DFT results

Q: What does r2SCAN give for an O atom (neighbours Ga at 1.84 Å (which has 4 O), Ga at 1.86 Å (3 O), Zn at 1.91 Å (4 O); 2.99 Å from the defect) at an O vacancy with one H 3.6 Å away (charge 0; as H on metal; the missing O was bonded to 1 In, 2 Ga and 1 Zn; the metals nearest to the vacant site are Ga at 1.8 Å, Zn at 2.7 Å, Ga at 3.0 Å, Ga at 3.4 Å and Ga at 3.7 Å) in underdense amorphous InGaZnO4 of density 4.75 g/cm³ (remark: not checked against measurements; a learned potential made the glass; this form is never the stable one in HSE06)?
A: The A_iso(¹⁷O) is -95.0 MHz, the ¹⁷O hyperfine tensor eigenvalue closest to zero is -81.0 MHz, the intermediate-magnitude principal value of the ¹⁷O hyperfine tensor is -82.0 MHz and the principal value of A(¹⁷O) with the largest magnitude is -121 MHz.

Task: estimate the LAK on r2SCAN geometries result for an O atom (neighbours Zn at 1.98 Å (which has 5 O), In at 2.07 Å (6 O), In at 2.08 Å (4 O); 2.6 Å from the defect) at an O vacancy with one H 3.4 Å away (charge 0; as H on metal; the missing O was bonded to 3 In and 1 Zn; the metals nearest to the vacant site are Ga at 1.7 Å, In at 1.8 Å, In at 2.3 Å, Zn at 2.9 Å and In at 3.6 Å) in amorphous multicomponent oxide with In, Ga and Zn cations in a mole ratio of 2:1:1 (remark: not checked against measurements; a learned potential made the glass; this form is never the stable one in HSE06).
Answer: A_iso(¹⁷O) -51.0 MHz, ¹⁷O hyperfine tensor eigenvalue closest to zero -39.4 MHz, intermediate-magnitude principal value of the ¹⁷O hyperfine tensor -40.0 MHz and principal value of A(¹⁷O) with the largest magnitude -73.8 MHz

Task: estimate the r2SCAN result for an O atom (neighbours Zn at 1.96 Å (which has 3 O), Zn at 1.99 Å (4 O), Zn at 2.00 Å (4 O), Zn at 2.01 Å (4 O); 2.19 Å from the defect) at an O vacancy holding one H (charge 0; as H on metal; the missing O was bonded to 4 Zn; nearest metals Zn at 1.8 Å, Zn at 1.9 Å, Zn at 2.1 Å, Zn at 2.4 Å and Zn at 3.6 Å) in amorphous oxide of Ga and Zn in the atomic ratio 1:5 (remark: not checked against measurements; a learned potential made the glass; this form is never the stable one in HSE06).
Answer: A_iso(¹⁷O) -74.0 MHz, ¹⁷O hyperfine tensor eigenvalue closest to zero -63.0 MHz, intermediate-magnitude principal value of the ¹⁷O hyperfine tensor -63.0 MHz and principal value of A(¹⁷O) with the largest magnitude -97.0 MHz

Q: What does HSE06 on r2SCAN geometries give for an O atom (neighbours In at 2.09 Å (which has 4 O), In at 2.10 Å (5 O), In at 2.14 Å (6 O); 2.94 Å from the defect) at an O vacancy with one H 3.3 Å away (charge 0; as H on metal; the missing O was bonded to 1 Ga and 3 Zn; the metals nearest to the vacant site are Ga at 1.7 Å, In at 1.9 Å, Zn at 2.2 Å, Ga at 3.3 Å and In at 3.8 Å) in amorphous multicomponent oxide with In, Ga and Zn cations in a mole ratio of 3:2:1 (remark: not checked against measurements; a learned potential made the glass; this form is never the stable one in HSE06)?
A: The A_iso(¹⁷O) is -67.6 MHz, the ¹⁷O hyperfine tensor eigenvalue closest to zero is -55.4 MHz, the intermediate-magnitude principal value of the ¹⁷O hyperfine tensor is -55.8 MHz and the principal value of A(¹⁷O) with the largest magnitude is -91.6 MHz.

Q: What does HSE06 on r2SCAN geometries give for an O atom (neighbours Ga at 1.88 Å (which has 3 O), Ga at 1.88 Å (5 O), In at 2.13 Å (5 O); 3.28 Å from the defect) at an O vacancy holding one H (charge 0; as H on metal; the missing O was bonded to 2 Ga and 1 Zn; nearest metals Ga at 2.0 Å, Zn at 2.0 Å, Ga at 2.1 Å, Ga at 3.4 Å and Zn at 3.9 Å) in amorphous multicomponent oxide with In, Ga and Zn cations in a mole ratio of 1:3:2 (remark: not checked against measurements; a learned potential made the glass; this form is never the stable one in HSE06)?
A: The A_iso(¹⁷O) is -70.1 MHz, the ¹⁷O hyperfine tensor eigenvalue closest to zero is -60.7 MHz, the intermediate-magnitude principal value of the ¹⁷O hyperfine tensor is -61.4 MHz and the principal value of A(¹⁷O) with the largest magnitude is -88.1 MHz.

Q: What does HSE06 on r2SCAN geometries give for an O atom (neighbours Ga at 1.82 Å (which has 3 O), Zn at 2.06 Å (5 O), In at 2.10 Å (5 O); 3.1 Å from the defect) at an O vacancy holding one H (charge 0; as H on metal; the missing O was bonded to 1 In, 2 Ga and 1 Zn; nearest metals Zn at 1.7 Å, Ga at 1.9 Å, Ga at 2.3 Å, In at 2.7 Å and Ga at 3.2 Å) in amorphous multicomponent oxide with In, Ga and Zn cations in a mole ratio of 1:3:6 (remark: not checked against measurements; a learned potential made the glass; it may ionize in a larger cell; this form is never the stable one in HSE06)?
A: The A_iso(¹⁷O) is -75.2 MHz, the ¹⁷O hyperfine tensor eigenvalue closest to zero is -64.7 MHz, the intermediate-magnitude principal value of the ¹⁷O hyperfine tensor is -65.4 MHz and the principal value of A(¹⁷O) with the largest magnitude is -95.4 MHz.

Task: estimate the HSE06 on r2SCAN geometries result for an O atom (neighbours Ga at 1.89 Å (which has 4 O), In at 2.23 Å (4 O), In at 2.26 Å (5 O), In at 2.46 Å (5 O); 3.45 Å from the defect) at an O vacancy holding one H (charge 0; as H on metal; the missing O was bonded to 2 In and 1 Ga; nearest metals Ga at 2.0 Å, In at 2.1 Å, In at 2.2 Å, In at 3.2 Å and Zn at 3.3 Å) in amorphous In-Ga-Zn oxide (In:Ga:Zn = 1:2:1) (remark: not checked against measurements; a learned potential made the glass; it may ionize in a larger cell; this form is never the stable one in HSE06).
Answer: A_iso(¹⁷O) -189 MHz, ¹⁷O hyperfine tensor eigenvalue closest to zero -171 MHz, intermediate-magnitude principal value of the ¹⁷O hyperfine tensor -173 MHz and principal value of A(¹⁷O) with the largest magnitude -223 MHz

Q: What does LAK on r2SCAN geometries give for an O atom (neighbours Ga at 1.83 Å (which has 3 O), Ga at 1.88 Å (4 O), Zn at 1.96 Å (4 O); 3.01 Å from the defect) at an O vacancy holding one H (charge 0; as H on metal; the missing O was bonded to 2 Ga and 1 Zn; nearest metals Zn at 1.7 Å, Ga at 2.1 Å, Ga at 2.1 Å, Ga at 3.4 Å and Zn at 3.4 Å) in amorphous Ga-Zn oxide (Ga:Zn = 1:2) (remark: not checked against measurements; a learned potential made the glass; it may ionize in a larger cell; this form is never the stable one in HSE06)?
A: The A_iso(¹⁷O) is -67.0 MHz, the ¹⁷O hyperfine tensor eigenvalue closest to zero is -58.7 MHz, the intermediate-magnitude principal value of the ¹⁷O hyperfine tensor is -59.0 MHz and the principal value of A(¹⁷O) with the largest magnitude is -83.3 MHz.

Q: What does r2SCAN give for an O atom (neighbours Zn at 1.91 Å (which has 3 O), Zn at 1.94 Å (4 O), Zn at 2.01 Å (4 O), Zn at 2.14 Å (4 O); 3.49 Å from the defect) at an O vacancy holding one H (charge 0; as H on metal; the missing O was bonded to 2 In and 2 Zn; nearest metals In at 2.0 Å, Zn at 2.1 Å, In at 2.2 Å, Zn at 2.2 Å and Zn at 3.5 Å) in amorphous In-Ga-Zn oxide (In:Ga:Zn = 1:1:2) (remark: not checked against measurements; a learned potential made the glass; this form is never the stable one in HSE06)?
A: The A_iso(¹⁷O) is -23.5 MHz, the ¹⁷O hyperfine tensor eigenvalue closest to zero is -16.2 MHz, the intermediate-magnitude principal value of the ¹⁷O hyperfine tensor is -16.4 MHz and the principal value of A(¹⁷O) with the largest magnitude is -37.7 MHz.